Crystal & Space group & Functional & Modulus of rigidity (G) [GPa] & Tensile modulus [GPa] \\
\hline
lithium silver fluoride Li2AgF6 & P21/c & r²SCAN & 14 & 37 \\
gadolinium copper oxide GdCuO2 & R-3m & r²SCAN & 33 & 90 \\